DFT results

- GaAl3As2Sb2 in P-4m2, Zn substituting for Ga, 1 in 4: r2SCAN lattice parameter a 4.165 Å, c 11.90 Å, average nearest-neighbor distance at the 4-coordinate dopant site 2.597 Å, relative change in mean atomic volume -0.278 %
- ilmenite ZnSnO3, Sn-site Ta (TaSn), with 12.5% tantalum: r2SCAN lattice parameter a 5.317 Å, c 14.10 Å, average nearest-neighbor distance at the 6-coordinate dopant site 2.009 Å, relative change in mean atomic volume 0.930 %
- Sc4RhPd2Ga in R-3m, Pd-site Ag (AgPd), 1 of 8 replaced: r2SCAN lattice parameter a 4.661 Å, c 22.87 Å, average nearest-neighbor distance at the 14-coordinate dopant site 3.065 Å, relative change in mean atomic volume 0.657 %
- In2GaAs2Sb in P1: r2SCAN lattice parameter a 4.316 Å, b 8.652 Å, c 9.698 Å
- Hg5Zn2Se7 in P1, Se-site As (AsSe) (site 2 of 4), 1 of 14 replaced: r2SCAN lattice parameter a 6.045 Å, b 7.334 Å, c 9.515 Å, average nearest-neighbor distance at the 4-coordinate dopant site 2.513 Å, relative change in mean atomic volume -0.518 %
- HfN in P63/mmc, Cl substituting for N, 1 in 16: r2SCAN lattice parameter a 3.192 Å, c 10.86 Å, average nearest-neighbor distance at the 6-coordinate dopant site 2.489 Å, relative change in mean atomic volume 3.046 %
- RbKCl2 in Fm-3m, Ba substituting for Rb, 1 in 8: r2SCAN lattice parameter a 7.774 Å, average nearest-neighbor distance at the 8-coordinate dopant site 3.244 Å, relative change in mean atomic volume 2.296 %
- CaMg3 in P6_3/mmc: r2SCAN lattice parameter a 6.853 Å, c 5.284 Å, calculated density 1.746 g/cm³, average nearest-neighbor distance 3.270 Å, shortest interatomic distance 3.237 Å